Calculated properties

Compound	Case	Method	Remark	Result
isolated Ni atom on unsupported graphene with a divacancy whose rim has 4 C sites occupied by N	adsorption site, 70-atom periodic sheet	r2SCAN+rVV10	-	adatom-side work function 4.21 eV
bond scission of adsorbed CH2CH that gives C2H2* and H* on rhodium (111)	-	rev-vdW-DF2	not checked against measurements	ΔE_rxn (species adsorbed separately) -0.42 eV
gas-phase reaction ZnCl2 + HF → ZnFCl + HCl	-	ωB97M-V//PBE0-D3(BJ)	not checked against measurements	enthalpy change of the reaction at 298 K 59.0 kJ mol⁻¹; reaction Gibbs energy, Δ_rG, at T = 298 K and p = 1 bar 56 kJ mol⁻¹; reaction Gibbs energy, Δ_rG, at T = 500 K and p = 1 bar 54 kJ mol⁻¹; reaction Gibbs energy, Δ_rG, at T = 700 K and p = 1 bar 52 kJ mol⁻¹
zinc-blende SiC	substitutional Cu on the Si site (Cu_Si), most stable configuration of each charge state	r2SCAN	the spin is unsure; not checked against measurements	lowest eigenvalue of the elastic dipole tensor in charge state +1, with the Fermi level at the VBM (positive for lattice expansion) -1.0 eV; middle of the three eigenvalues of the elastic dipole P, charge state q = +1, Fermi level pinned at the VBM, P > 0 for expansion 6.2 eV; maximum eigenvalue of the elastic dipole tensor P_ij for q = +1 and E_F = E_VBM (positive = expansive) 6.2 eV
the gas-phase dissociative electron attachment e⁻ + HfMeCl → HfCl⁻ + CH3	-	ωB97M-V//ωB97X-D3(BJ)	not checked against measurements	0 K thermochemical threshold energy 2.75 eV
gas-phase reaction TiCl(NMe2)3 → TiCl(NMe2)2 + NMe2	-	ωB97M(2)//PBE0-D3(BJ)	not checked against measurements	DH_298 (bond dissociation enthalpy) 345.9 kJ mol⁻¹
amorphous SiO2 surface bearing 4.1 OH groups per nm²	reaction O-H* + (O)2AlEt* → (O)3Al* + C2H6 (later ligand exchange; following O-H* + AlEt3 → O-AlEt2* + C2H6 and then O-H* + O-AlEt2* → (O)2AlEt* + C2H6; the grafted Al is bonded to two O of the surface), 1.45 nm² surface cell	transition-state theory on ωB97M-V//r2SCAN+rVV10 with a CCSD(T) cluster correction	r2SCAN+rVV10 missed its lab check on barriers; may be largely strain; one patch of a glass that a learned potential made	log10(k/s⁻¹) at 100 °C -7.7; log10(k/s⁻¹) at 200 °C -3.5; log10(k/s⁻¹) at 300 °C -0.7; log10(k/s⁻¹) at 400 °C 1.3
gas-phase release of a singly charged bromine cation from IrBr(CO)2⁺ to form Ir(CO)2	-	ωB97M-V//ωB97X-D3(BJ)	not checked against measurements; includes a large, rough spin-orbit shift	E_diss at 0 K 5.74 eV